Calculated properties

rhombohedral Br6Na3Pd in R-3, rhombohedral
functional: r²SCAN+rVV10
states at the Fermi level per eV per atom of its element (Pd 4d): 1.72
states at the Fermi level per eV per atom of its element (Br 4p): 0.60

VCoRhZn in F-43m
functional: r2SCAN meta-GGA
states at the Fermi level per eV per atom of its element (V 3d): 0.84
states at the Fermi level per eV per atom of its element (Co 3d): 0.31
states at the Fermi level per eV per atom of its element (Rh 4d): 0.31
states at the Fermi level per eV per atom of its element (Zn 3d): 0.009